Q: What does hybrid DFT (HSE06) give for vacancy-assisted diffusion of substitutional Sb on Si sites in 3C-CSi (path: the lowest for long-range travel, charge 0) (remark: not checked against measurements)?
A: The lowest principal component of the activation elastic dipole tensor, transition state minus the orientation average of the ground state (positive if the crystal expands) is 5.3 eV, the intermediate principal value of the saddle-point elastic dipole tensor relative to the orientation-averaged ground state (positive = expansive) is 20.7 eV and the highest principal value of the activation elastic dipole tensor (saddle point minus orientation-averaged ground state, positive for expansion) is 28.4 eV.

Q: What does DFT (r2SCAN) give for interstitial Ru diffusion in zircon (O4SiZr) (path: the lowest for long-range travel, charge +1) (remark: a change of spin could lower the barrier; a rival form or path lies close; the supercell may bias an open shell's anisotropy; not checked against measurements)?
A: The lowest principal component of the activation elastic dipole tensor, transition state minus the orientation average of the ground state (positive if the crystal expands) is -2.2 eV, the intermediate principal value of the saddle-point elastic dipole tensor relative to the orientation-averaged ground state (positive = expansive) is 4.6 eV and the highest principal value of the activation elastic dipole tensor (saddle point minus orientation-averaged ground state, positive for expansion) is 5.5 eV.

Task: estimate the hybrid DFT (HSE06) result for interstitial S diffusion in sinoite (N2OSi2) (path: the lowest for long-range travel along one line, charge 0) (remark: a rival form or path lies close; not checked against measurements).
Answer: lowest principal component of the activation elastic dipole tensor, transition state minus the orientation average of the ground state (positive if the crystal expands) 2.3 eV, intermediate principal value of the saddle-point elastic dipole tensor relative to the orientation-averaged ground state (positive = expansive) 4.6 eV and highest principal value of the activation elastic dipole tensor (saddle point minus orientation-averaged ground state, positive for expansion) 25.1 eV

Task: estimate the RPBE result for Ga migration by the vacancy mechanism in Au (Fm-3m) (path: the lowest for long-range travel, on Au's site, paired with a vacancy of Au) (remark: a rival form or path lies close; the same calculation in PBEsol missed its lab check).
Answer: lowest principal component of the activation elastic dipole tensor, transition state minus the orientation average of the ground state (positive if the crystal expands) 0.8 eV, intermediate principal value of the saddle-point elastic dipole tensor relative to the orientation-averaged ground state (positive = expansive) 0.8 eV and highest principal value of the activation elastic dipole tensor (saddle point minus orientation-averaged ground state, positive for expansion) 3.9 eV

Task: estimate the DFT-PBEsol result for vacancy-assisted diffusion of substitutional C on O sites in θ-Al2O3 (C2/m) (path: the lowest for long-range travel along one line, charge 0) (remark: depends on the cell's size; not checked against measurements).
Answer: lowest principal component of the activation elastic dipole tensor, transition state minus the orientation average of the ground state (positive if the crystal expands) -38.2 eV, intermediate principal value of the saddle-point elastic dipole tensor relative to the orientation-averaged ground state (positive = expansive) 1.1 eV and highest principal value of the activation elastic dipole tensor (saddle point minus orientation-averaged ground state, positive for expansion) 51.9 eV

Task: estimate the hybrid DFT (HSE06) result for interstitial In diffusion in B3 AlAs (path: the lowest for long-range travel, charge +3) (remark: a rival form or path lies close; not checked against measurements).
Answer: lowest principal component of the activation elastic dipole tensor, transition state minus the orientation average of the ground state (positive if the crystal expands) -4.6 eV, intermediate principal value of the saddle-point elastic dipole tensor relative to the orientation-averaged ground state (positive = expansive) -1.8 eV and highest principal value of the activation elastic dipole tensor (saddle point minus orientation-averaged ground state, positive for expansion) 3.6 eV

Q: What does RPBE give for Mo migration by the vacancy mechanism in Pt (Fm-3m) (path: the lowest for long-range travel, on Pt's site, paired with a vacancy of Pt) (remark: an unconfirmed saddle; the same calculation in PBEsol missed its lab check)?
A: The lowest principal component of the activation elastic dipole tensor, transition state minus the orientation average of the ground state (positive if the crystal expands) is 1.4 eV, the intermediate principal value of the saddle-point elastic dipole tensor relative to the orientation-averaged ground state (positive = expansive) is 4.2 eV and the highest principal value of the activation elastic dipole tensor (saddle point minus orientation-averaged ground state, positive for expansion) is 11.8 eV.

Q: What does DFT (r2SCAN) give for interstitial Si diffusion in rhombohedral AlLaO3 (R-3c) (path: the lowest for long-range travel, charge +4) (remark: rough, as the host's stress is far from linear; depends on the cell's size; a rival form or path lies close; not checked against measurements)?
A: The lowest principal component of the activation elastic dipole tensor, transition state minus the orientation average of the ground state (positive if the crystal expands) is -7.8 eV, the intermediate principal value of the saddle-point elastic dipole tensor relative to the orientation-averaged ground state (positive = expansive) is 6.7 eV and the highest principal value of the activation elastic dipole tensor (saddle point minus orientation-averaged ground state, positive for expansion) is 23.9 eV.